{"formula": "Ni3Pt2Al4", "sg": "C2/m", "xc": "r²SCAN", "field gradient Vzz (Pt) [×10²¹ V/m²]": 12.8, "field gradient's asymmetry (Pt)": 0.33}